Simulation summary

Formula  System  Functional  Remark  Result
an isolated pair of neutral K and Te atoms  lowest electronic state found, relative to the separate atoms  scalar-relativistic r²SCAN  not checked against measurements  interaction energy (1.2 Å apart) 84.13 eV; interaction energy (1.3 Å apart) 57.62 eV; interaction energy (1.4 Å apart) 39.39 eV; interaction energy (1.5 Å apart) 27.13 eV; interaction energy (1.6 Å apart) 18.86 eV; interaction energy (1.8 Å apart) 8.992 eV
isolated neutral F–Lu diatomic system  lowest electronic state found, relative to the separate atoms  scalar-relativistic CCSD(T)  not checked against measurements  interaction energy (1.1 Å apart) 30.78 eV; interaction energy (1.2 Å apart) 16.40 eV; interaction energy (1.3 Å apart) 7.017 eV; interaction energy (1.4 Å apart) 0.907 eV; interaction energy (1.5 Å apart) -2.971 eV; interaction energy (1.6 Å apart) -5.319 eV
isolated neutral Si–Mn diatomic system  lowest electronic state found, relative to the separate atoms  scalar-relativistic MP2  not checked against measurements  interaction energy (1 Å apart) 59.13 eV; interaction energy (1.4 Å apart) 9.386 eV; interaction energy (1.5 Å apart) 5.543 eV; interaction energy (1.6 Å apart) 3.009 eV; interaction energy (1.8 Å apart) 1.428 eV; interaction energy (2 Å apart) -0.270 eV
pair of neutral Rb atoms in vacuum  lowest electronic state found, relative to the separate atoms  scalar-relativistic Hartree-Fock  not checked against measurements  interaction energy (0.7 Å apart) 698.1 eV; interaction energy (0.8 Å apart) 444.0 eV; interaction energy (0.9 Å apart) 298.3 eV; interaction energy (1 Å apart) 206.1 eV; interaction energy (1.1 Å apart) 144.4 eV; interaction energy (1.2 Å apart) 103.9 eV
an isolated pair of neutral Sr and Pb atoms  lowest electronic state found, relative to the separate atoms  scalar-relativistic ωB97M-V  not checked against measurements; lacks spin-orbit coupling, which matters here  interaction energy (1.8 Å apart) 14.69 eV; interaction energy (2 Å apart) 7.333 eV; interaction energy (2.2 Å apart) 3.729 eV; interaction energy (2.4 Å apart) 1.586 eV; interaction energy (2.6 Å apart) 0.170 eV; interaction energy (2.8 Å apart) -0.553 eV
an isolated pair of neutral N and Re atoms  lowest electronic state found, relative to the separate atoms  scalar-relativistic CCSD(T)  not checked against measurements; lacks spin-orbit coupling, which matters here  interaction energy (1.4 Å apart) -2.426 eV; interaction energy (1.5 Å apart) -4.441 eV
isolated neutral Cu–Ta diatomic system  lowest electronic state found, relative to the separate atoms  scalar-relativistic LDA  not checked against measurements  interaction energy (0.8 Å apart) 404.8 eV; interaction energy (0.9 Å apart) 235.7 eV
an isolated pair of neutral I and Tl atoms  lowest electronic state found, relative to the separate atoms  scalar-relativistic CCSD(T)  not checked against measurements; lacks spin-orbit coupling, which matters here  interaction energy (2 Å apart) 3.879 eV; interaction energy (2.2 Å apart) -0.307 eV; interaction energy (2.4 Å apart) -2.303 eV
isolated neutral Li–Xe diatomic system  lowest electronic state found, relative to the separate atoms  scalar-relativistic ωB97M-V  not checked against measurements  interaction energy (2.4 Å apart) 0.534 eV; interaction energy (2.6 Å apart) 0.332 eV; interaction energy (2.8 Å apart) 0.220 eV; interaction energy (3 Å apart) 0.151 eV; interaction energy (3.25 Å apart) 0.097 eV; interaction energy (3.5 Å apart) 0.065 eV
isolated neutral Br–Cd diatomic system  lowest electronic state found, relative to the separate atoms  scalar-relativistic PBE0  not checked against measurements  interaction energy (1.3 Å apart) 50.35 eV; interaction energy (1.4 Å apart) 32.79 eV; interaction energy (1.5 Å apart) 21.12 eV; interaction energy (1.6 Å apart) 13.26 eV; interaction energy (1.8 Å apart) 4.382 eV; interaction energy (2 Å apart) 0.428 eV
isolated neutral Cd–Xe diatomic system  lowest electronic state found, relative to the separate atoms  scalar-relativistic LDA  not checked against measurements  interaction energy (2.4 Å apart) 1.788 eV; interaction energy (2.6 Å apart) 0.906 eV; interaction energy (2.8 Å apart) 0.428 eV; interaction energy (3 Å apart) 0.171 eV; interaction energy (3.25 Å apart) 0.015 eV; interaction energy (3.5 Å apart) -0.046 eV
isolated neutral Na–Bi diatomic system  lowest electronic state found, relative to the separate atoms  scalar-relativistic ωB97M-V  not checked against measurements; lacks spin-orbit coupling, which matters here  interaction energy (1.5 Å apart) 16.50 eV; interaction energy (1.6 Å apart) 11.64 eV; interaction energy (1.8 Å apart) 5.819 eV; interaction energy (2 Å apart) 2.642 eV; interaction energy (2.2 Å apart) 0.670 eV; interaction energy (2.4 Å apart) -0.425 eV
isolated neutral Mo–Hf diatomic system  lowest electronic state found, relative to the separate atoms  scalar-relativistic CCSD(T)  not checked against measurements; lacks spin-orbit coupling, which matters here  interaction energy (1.2 Å apart) 75.14 eV; interaction energy (1.3 Å apart) 44.40 eV; interaction energy (1.4 Å apart) 25.34 eV; interaction energy (1.5 Å apart) 13.64 eV; interaction energy (1.6 Å apart) 6.683 eV; interaction energy (2 Å apart) -2.404 eV
isolated neutral He–Mg diatomic system  lowest electronic state found, relative to the separate atoms  scalar-relativistic PBE0  not checked against measurements  interaction energy (0.25 Å apart) 395.2 eV; interaction energy (0.3 Å apart) 272.8 eV; interaction energy (0.35 Å apart) 199.8 eV; interaction energy (0.4 Å apart) 153.6 eV; interaction energy (0.45 Å apart) 122.1 eV; interaction energy (0.5 Å apart) 98.21 eV
an isolated pair of neutral Ge atoms  lowest electronic state found, relative to the separate atoms  scalar-relativistic CCSD(T)  not checked against measurements  interaction energy (1.3 Å apart) 24.42 eV; interaction energy (1.4 Å apart) 14.82 eV; interaction energy (1.5 Å apart) 8.513 eV; interaction energy (1.6 Å apart) 4.361 eV; interaction energy (1.8 Å apart) -0.039 eV; interaction energy (2 Å apart) -1.948 eV
isolated neutral C–W diatomic system  lowest electronic state found, relative to the separate atoms  scalar-relativistic MP2  not checked against measurements  interaction energy (0.5 Å apart) 671.9 eV; interaction energy (0.6 Å apart) 372.8 eV; interaction energy (0.7 Å apart) 212.6 eV
isolated neutral Fe–Te diatomic system  lowest electronic state found, relative to the separate atoms  scalar-relativistic LDA  not checked against measurements  interaction energy (2.2 Å apart) -3.996 eV
isolated neutral N–In diatomic system  lowest electronic state found, relative to the separate atoms  scalar-relativistic ωB97M-V  not checked against measurements  interaction energy (0.45 Å apart) 965.8 eV; interaction energy (0.5 Å apart) 715.2 eV; interaction energy (0.6 Å apart) 396.5 eV; interaction energy (0.7 Å apart) 227.9 eV; interaction energy (0.8 Å apart) 136.4 eV; interaction energy (0.9 Å apart) 84.00 eV
isolated neutral Br–Ag diatomic system  lowest electronic state found, relative to the separate atoms  scalar-relativistic PBE0  not checked against measurements  interaction energy (2.2 Å apart) -2.606 eV
isolated neutral Mo–Os diatomic system  lowest electronic state found, relative to the separate atoms  scalar-relativistic MP2  not checked against measurements; lacks spin-orbit coupling, which matters here  interaction energy (1.2 Å apart) 76.94 eV; interaction energy (1.3 Å apart) 43.04 eV; interaction energy (2 Å apart) -2.556 eV
isolated neutral F–La diatomic system  lowest electronic state found, relative to the separate atoms  scalar-relativistic PBE0  not checked against measurements  interaction energy (0.6 Å apart) 547.0 eV; interaction energy (0.7 Å apart) 333.9 eV; interaction energy (0.8 Å apart) 198.9 eV; interaction energy (0.9 Å apart) 115.8 eV; interaction energy (1 Å apart) 66.53 eV; interaction energy (1.1 Å apart) 37.62 eV
isolated neutral Se–Ag diatomic system  lowest electronic state found, relative to the separate atoms  scalar-relativistic MP2  not checked against measurements  interaction energy (1.6 Å apart) 8.905 eV; interaction energy (1.8 Å apart) 1.843 eV; interaction energy (2 Å apart) -0.974 eV; interaction energy (2.2 Å apart) -1.932 eV
isolated neutral He–Sb diatomic system  lowest electronic state found, relative to the separate atoms  scalar-relativistic r²SCAN  not checked against measurements  interaction energy (2.4 Å apart) 0.476 eV; interaction energy (2.6 Å apart) 0.273 eV; interaction energy (2.8 Å apart) 0.155 eV; interaction energy (3 Å apart) 0.088 eV; interaction energy (3.25 Å apart) 0.044 eV
isolated neutral Cd–Re diatomic system  lowest electronic state found, relative to the separate atoms  scalar-relativistic r²SCAN  not checked against measurements; lacks spin-orbit coupling, which matters here  interaction energy (1.1 Å apart) 170.8 eV; interaction energy (1.2 Å apart) 111.4 eV; interaction energy (1.3 Å apart) 73.79 eV; interaction energy (1.4 Å apart) 49.66 eV; interaction energy (1.5 Å apart) 33.51 eV; interaction energy (1.6 Å apart) 22.62 eV
isolated neutral He–Pt diatomic system  lowest electronic state found, relative to the separate atoms  scalar-relativistic Hartree-Fock  not checked against measurements  interaction energy (0.1 Å apart) 9525.7 eV; interaction energy (0.125 Å apart) 6492.4 eV; interaction energy (0.15 Å apart) 4620.5 eV; interaction energy (0.2 Å apart) 2553.8 eV; interaction energy (0.25 Å apart) 1558.0 eV; interaction energy (0.3 Å apart) 1023.6 eV
an isolated pair of neutral Sc and Hf atoms  lowest electronic state found, relative to the separate atoms  scalar-relativistic LDA  not checked against measurements  interaction energy (0.7 Å apart) 605.4 eV; interaction energy (0.8 Å apart) 355.3 eV; interaction energy (0.9 Å apart) 212.8 eV
isolated neutral Mn–Nb diatomic system  lowest electronic state found, relative to the separate atoms  scalar-relativistic MP2  not checked against measurements  interaction energy (0.8 Å apart) 286.9 eV; interaction energy (0.9 Å apart) 160.1 eV; interaction energy (1 Å apart) 89.70 eV
isolated neutral Cr–Lu diatomic system  lowest electronic state found, relative to the separate atoms  scalar-relativistic PBE0  not checked against measurements  interaction energy (2.2 Å apart) 0.153 eV; interaction energy (2.4 Å apart) -0.382 eV
isolated neutral Te–Hf diatomic system  lowest electronic state found, relative to the separate atoms  scalar-relativistic LDA  not checked against measurements  interaction energy (0.9 Å apart) 444.7 eV; interaction energy (1 Å apart) 283.6 eV
isolated neutral C–Mo diatomic system  lowest electronic state found, relative to the separate atoms  scalar-relativistic Hartree-Fock  not checked against measurements  interaction energy (0.9 Å apart) 61.72 eV; interaction energy (1 Å apart) 35.11 eV; interaction energy (1.1 Å apart) 19.30 eV; interaction energy (1.2 Å apart) 10.18 eV; interaction energy (1.3 Å apart) 4.986 eV; interaction energy (1.4 Å apart) 2.150 eV
isolated neutral He–Ru diatomic system  lowest electronic state found, relative to the separate atoms  scalar-relativistic r²SCAN  not checked against measurements  interaction energy (0.7 Å apart) 67.69 eV; interaction energy (0.8 Å apart) 41.00 eV; interaction energy (0.9 Å apart) 25.18 eV; interaction energy (1 Å apart) 15.46 eV; interaction energy (1.1 Å apart) 9.467 eV; interaction energy (1.2 Å apart) 5.814 eV
isolated neutral Nb–Xe diatomic system  lowest electronic state found, relative to the separate atoms  scalar-relativistic CCSD(T)  not checked against measurements  interaction energy (0.8 Å apart) 645.5 eV; interaction energy (0.9 Å apart) 415.9 eV; interaction energy (1 Å apart) 278.0 eV; interaction energy (1.1 Å apart) 189.3 eV; interaction energy (1.2 Å apart) 130.2 eV; interaction energy (1.3 Å apart) 90.50 eV